Simulation summary

pristine tungsten (110) substrate, surface W atom (bonded to 10 W, and to P of the adsorbate; level with the adsorbate-free surface's top heavy atom; one of 2 alike) beside reacted PH3 (split into HP (on W) and 2 × H (on W)), coverage 0.88 per nm²; RPBE ΔSCF on r²SCAN+rVV10 geometries (remark: its lab check passed, but had no case like this; other products may be lower); W 4f7/2 XPS peak position on a Fermi-referenced binding-energy scale calibrated with one measured line 31.14 eV; W 4f7/2 CLS relative to the substrate component -0.25 eV